Simulation summary

Al(CH3CH(CH2)CH3)2(MeCp) adsorbed on Al-terminated D023-ZrAl3(110) by rev-vdW-DF2 → ZPE change on adsorption -0.02 eV, net adsorbate charge (Bader partitioning of the electron density) -0.71 e, work function shift on adsorption at 1 adsorbate per 2.45 nm² -0.35 eV, upper end of the adsorbate's harmonic vibrational spectrum 3134 cm⁻¹